compound	space group	system	theory	remark	effective formation energy at 300 °C in the stoichiometric crystal [eV]	effective formation energy at 300 °C with 0.2 at.% excess Mo [eV]	effective formation energy at 300 °C with 0.2 at.% excess Si [eV]
MoSi2	I4/mmm, no. 139	Si-on-Mo antisite	PBEsol + dilute-defect thermodynamics	not checked against measurements; may not be converged with the cell's size	3.79	8.79	0.22